DFT results

Task: estimate the ωB97X-D3(BJ) result for the reactant-side complex (gas-phase protolysis, MoOCl3F + HF → MoOCl2F2 + HCl) (2S+1 = 1).
Answer: Mo–Cl separation for the bond that undergoes scission in the reaction 2.32 Å, bond order (Mayer) of the Mo–Cl bond broken on going from reactants to products 0.98, H–F separation for the bond that undergoes scission in the reaction 0.94 Å, bond order (Mayer) of the H–F bond broken on going from reactants to products 0.91, r(Mo–F) for the bond made in the reaction 2.59 Å and Mayer bond order for the molybdenum–fluorine bond established in the course of the reaction 0.18

Task: estimate the r²SCAN on HSE06 geometries result for a C_{O}-Ti_{Zr} pair in monoclinic zirconia (charge -1, spin 1/2, on the O site with 4 Zr at a mean 2.21 Å, about C1 symmetry, nucleus: O with 3 Zr at 2.10 to 2.23 Å and 1 Ti at 2.42 Å, 2.66 Å from the atom with the most spin) (remark: this charge is never the stable one; in a test radical the isotropic part was over 25% off the all-electron value).
Answer: a_iso(¹⁷O) -16.1 MHz and ¹⁷O anisotropic hfi parameter (A∥ − a)/2 -4.24 MHz

Task: estimate the LDA result for wurtzite ZnS with 4.17% Ca on the cation sublattice (stress-free, Zn46Ca2S48 SQS supercell, one configuration, monodomain) (remark: not checked against measurements).
Answer: piezoelectric constant e33 0.32 C/m², piezoelectric constant e31 -0.20 C/m², piezoelectric constant e15 -0.13 C/m² and effective piezoelectric stress coefficient e31,f of a clamped film -0.32 C/m²

Q: What does rev-vdW-DF2//r²SCAN+rVV10 give for the reaction SnH3* + H* → SnH2* + H2(g) (elimination from an adsorbed fragment; the group's H leaves with the other site's H) at the two atoms of one dimer (Si-SnH3 and Si-H) on (2×1)-reconstructed Si(001) slab with the remaining surface sites capped by H atoms (2.36 nm² supercell) (remark: not checked against measurements; a state may be no true minimum; the path's product lies well above the lowest)?
A: The ΔE_rxn to the adsorbed products, prior to product desorption is 1.91 eV and the desorption energy of the gas-phase product is 0.05 eV.

Q: What does rev-vdW-DF2 give for an ordered monolayer of the phosphonic acid C10H6F17O3P (R-PO(OH)2 → RPO3H* + ½ H2, R = 1H,1H,2H,2H-perfluorodecyl) on (0001) face of bare rhenium (packing density 2.54 molecules/nm², 1 per supercell)?
A: The gauche defect count of the molecular tails is 0 per cell, the average number of bonds to the surface is 3 per molecule and the average O–Re bond length (molecule–surface) is 2.35 Å.

Task: estimate the r²SCAN ΔSCF result for an In atom (with a share of the trapped electrons; neighbours O at 2.12, 2.15, 2.18 and 2.22 Å; nearest metal In at 2.78 Å; 1.96 Å from the defect) at an O vacancy (charge 0; the missing O was bonded to 3 In; nearest metals In at 1.9 Å, In at 2.0 Å, In at 2.5 Å, Zn at 3.0 Å and Zn at 3.1 Å) in amorphous ternary oxide containing indium and zinc in a mole ratio of 2 to 1 (remark: not checked against measurements; a learned potential made the glass).
Answer: In 3d core-level shift (CLS) from the mean In binding energy in the pristine film -0.52 eV

Q: What does r²SCAN+rVV10 give for a shorted capacitor of wurtzite Al0.67Sc0.33N (0001) between Pt(111) electrodes (8 cation planes thick, ordered alloy with zigzag chains of the rarer cation, fcc Pt strained to fit the film, abrupt single-domain model, with Ru in place of the metal of the electrode's first plane at its top interface, polarized away from the top interface, planes counted from the interface that the polarization points away from) (remark: not checked against measurements; an electrode reconstructed)?
A: The LDOS at EF (cation plane 7) is 0.0077 per eV per cation and the LDOS at EF (cation plane 8) is 0.015 per eV per cation.

Task: estimate the r2SCAN result for P on Ge's site in α-quartz GeO2 in P3121 (net spin 1 μB at charge 0 and 0 μB at charge -1) (remark: one charge is never the lowest (negative U); from an extrapolated curve; such barriers missed their lab check, and real ones can be far lower).
Answer: classical hole trapping barrier from configuration-coordinate potential energy curves, defect charge -1 before capture 1.36 eV